Crystal; Space group; System; Theory; Remark; Result
La4CoSnBi; No. 63; (001) facet, top layer La2CoSnBi, then 2 La; r2SCAN; -; work function φ 3.8 eV
Sr2Rh; No. 225; (111) facet, top layer Sr, then Rh; r2SCAN; -; work function φ 2.4 eV
ZnBeTe2; Pmn21; Li on Zn's site; HSE06; -; "charge-state transition level (0/-) referenced to the VBM 0.06 eV; charge-state transition level (0/-) under the CBM 2.51 eV"
La2Si3O9; No. 12; (100) facet, top layer O, then LaO, from the bulk band edges; HSE06; -; electron affinity χ 0.7 eV
CaCu4Al8; No. 139; (110) facet, top layer a half-occupied layer of CaCu2, then 2 Al; r2SCAN; -; surface formation energy 1.3 J/m2
Si2N2O; Cmc21; K migration by the interstitial mechanism, orthorhombic, charge +1; r2SCAN; -; migration barrier along [0 0 1] 0.91 eV
SrSn2Cl6·5H2O; No. 15; Sb incorporated on the Sn sublattice, in equilibrium with the phases into which the crystal would decompose; r²SCAN+rVV10 with HSE06 band edges; -; defect formation energy with EF halfway between the VBM and CBM 1.01 eV
UOICl; No. 160; -; HSE06; -; theoretical monolayer band gap 1.96 eV
half-Heusler NbRuSb; -; -; r²SCAN with HSE06 band edges; -; "p-type limit of EF − EV -0.03 eV; n-type Fermi-level limit below the conduction band edge -0.40 eV"
SrZn2(AsO4)2; P21/c; N on O's site, site 4e at 0.28 0.63 0.0; r²SCAN with HSE06 band edges; -; "zero-phonon line (ZPL) for hole capture at q = -1 2.92 eV; dFC (hole capture, initial charge state -1) 1.15 eV; ⟨ħω⟩ (h⁺ capture, initial q = -1) 55 meV; classical barrier for nonradiative hole capture in charge state -1 0.68 eV; PL band maximum ħω_max for radiative capture of a VBM hole in charge state -1 1.77 eV; emission linewidth at room temperature for hole capture by the -1 charge state 0.67 eV"
Ta2V2C3; No. 12; (31-1) facet, top layer V, then Ta2C3; r2SCAN; -; outward relaxation of surface V atoms relative to the slab center -0.26 Å
AgCuCdGeSe4; No. 82; Sr incorporated on the Ag sublattice; r²SCAN+rVV10 with HSE06 band edges; further charges may be stable; "charge-state transition level (+/0) referenced to the VBM 0.81 eV; charge-state transition level (+/0) under the CBM 0.01 eV"
half-Heusler VRuSb; F-43m; (111) surface, ending in V over Ru, from the bulk band edges; r2SCAN; -; valence band maximum below the vacuum level 4.1 eV
Zr2Ir6B; No. 225; (111) facet, top layer ZrIr3, then B; r2SCAN; -; surface formation energy 2.6 J/m2
ErMn2; No. 194; (10-11) facet, top layer Mn, then Mn and ErMn and, on the other side, top layer Er, then Er and 2 Mn; r2SCAN; -; "mean specific surface energy 1.59 J/m2; average of the principal surface stresses (mean of both faces, tension positive) 0.8 N/m"
1T-titanium disulfide; No. 164; (0001) facet, top layer S, then Ti, from the bulk band edges; r²SCAN+rVV10; -; electron affinity χ 6.0 eV